Simulation summary

Crystal & Symmetry & System & Method & Remark & Result \\
\hline
amorphous indium zinc oxide with an atomic In:Zn ratio of 5:1 & - & H atom (neighbours Zn at 1.65 Å (which has 3 O), In at 1.90 Å (4 O); nearest O at 2.49 and 2.53 Å) at interstitial H (charge -1; as H on metal; nearest metals Zn at 1.6 Å, In at 1.9 Å, In at 2.9 Å, Zn at 3.1 Å and In at 3.5 Å) & DFT-r2SCAN & such values missed their lab check, which had only other elements; a learned potential made the glass; usually not the lowest form at this charge & ²H quadrupole coupling constant C_Q 0.051 MHz; electric field gradient asymmetry parameter 0.70 \\
diamond cubic Si & Fd-3m & Cd on Si's site, in its lowest form at each charge & DFT-HSE06 & the spin is unsure & minimum principal component of the elastic dipole tensor for q = 0 (positive = expansive) 3.9 eV; intermediate eigenvalue of the elastic dipole tensor in charge state 0 (positive for lattice expansion) 3.9 eV; maximum eigenvalue of the elastic dipole tensor P_ij for q = 0 (positive = expansive) 11.7 eV \\
a stack of Al-doped HfO2/SiO2 on Si(001) & - & interface 3, the second interface of SiO2 with HfO2 & DFT-r2SCAN & one small model of the interface; the same calculation in HSE06 missed its lab check & VBM of a-SiO2 referenced to the VBM of a-HfO2 -0.41 eV; conduction band minimum of amorphous HfO2 relative to the conduction band minimum of amorphous SiO2 -1.51 eV \\
cubic Ir & No. 225 & I at an interstitial site (I_i), ground-state site, I–Ir coordination number 6, iodine uptake from HI with H2 evolution & PBEsol on rescaled r²SCAN geometries & not checked against measurements; the small cell strains the interstitial, raising its energy & E_sol (no ZPE) 12.71 eV; E_sol incl. r2SCAN ZPE 12.75 eV \\
the gas-phase ion-pair formation e⁻ + P(vinyl)3 → P(vinyl)2⁺ + C2H3⁻ + e⁻ & - & - & ωB97M-V//ωB97X-D3(BJ) & not checked against measurements & reaction threshold energy from thermochemistry at 0 K 9.78 eV \\
InGaZnO4 quenched into the amorphous state at 3 K ps⁻¹ & - & O atom (bonded to 1 In, 1 Ga and 1 Zn; 3.17 Å from the defect) at an O vacancy holding one H (charge -1; as H on metal; the missing O was bonded to 3 In; nearest metals In at 1.9 Å, In at 1.9 Å, In at 2.0 Å, Zn at 2.9 Å and Ga at 3.5 Å) & HSE06 on r²SCAN geometries & such values missed their lab check; a learned potential made the glass; metals trap two of the electrons, and in HSE06 such forms are almost never as stable as charge +1; includes a lasting rearrangement of the glass & C_Q(¹⁷O) 4.24 MHz \\
the reaction C2H2* → 2 CH* on Ru/Si-terminated CsCl-type RuSi(110) & - & - & r²SCAN+rVV10//rev-vdW-DF2 & not checked against measurements & Δ_rE for separately adsorbed species 0.54 eV \\
hydrogen interstitial (H_i) in a-In-Ga-Zn-O with In:Ga:Zn = 2:3:1 & - & 174-atom model no. 2, E_F = E_CBM, chemical potential from ½H2 & DFT-HSE06 & a learned potential made the glass; the activation energy is too high, to judge by measurements & sum of the lowest formation energy and the long-range migration barrier, charge +1 0.15 eV \\